Simulation summary

Calculations on Zn substituting for Cu in Nb2CuAl (Pmmm) (under +1% of biaxial strain in the (001) plane ({100} on the underlying tetragonal axes), 12.5% Zn) with GGA-PBEsol yield an a of 2.851 Å, a b lattice parameter of 4.031 Å, a cell length c of 5.449 Å, an average of the 12 shortest interatomic distances from the doping site of 2.819 Å and a ΔV_atom/V_atom of 0.440 %.

With PBE+D3(BJ), we obtain for S substituting for Se (site 1 of 4) in W3MoSe8 (Pmm2) (1 in 16) an a of 3.272 Å, a b lattice parameter of 12.75 Å, a cell length c of 5.667 Å, an average of the 3 shortest interatomic distances from the doping site of 2.411 Å and a ΔV_atom/V_atom of -0.716 %.

Calculations on a substitutional lead impurity at the arsenic site in Pd5CdAs (P4/mmm) (sublattice concentration 1/4) with r²SCAN yield an a of 4.052 Å, a cell length c of 7.105 Å, an average of the 8 shortest interatomic distances from the doping site of 2.653 Å and a ΔV_atom/V_atom of 2.779 %.

Calculations on a substitutional nitrogen impurity at the carbon site (site 6 of 8) in HfSi7C8 (Pm) (x_N = 6.25%) with GGA-PBEsol yield an a of 5.438 Å, a b lattice parameter of 3.126 Å, a cell length c of 10.27 Å, an average of the 4 shortest interatomic distances from the doping site of 1.942 Å and a ΔV_atom/V_atom of -0.542 %.

With GGA-PBE, we obtain for a substitutional phosphorus impurity at the sulfur site (site 3 of 4) in Nb3S2O2 (Pm) (x_P = 25%) an a of 9.014 Å, a b lattice parameter of 3.157 Å, a cell length c of 9.226 Å, an average of the 4 shortest interatomic distances from the doping site of 2.464 Å and a ΔV_atom/V_atom of 0.844 %.

Calculations on Ti2MoSi6 (C222) with r²SCAN yield an a of 4.684 Å, a b lattice parameter of 8.121 Å and a cell length c of 6.485 Å.

Calculations on GaAlP2 (P3m1) with GGA-PBE yield an a of 3.884 Å, a cell length c of 12.77 Å, a mass density of 3.158 g/cm^3, a nearest-neighbor distance averaged over all atoms of 2.381 Å and a shortest interatomic distance d_min of 2.379 Å.

With r²SCAN, we obtain for an isolated sheet of Bi2OS2 an a of 3.950 Å and a z_max − z_min of the atomic positions of 11.04 Å.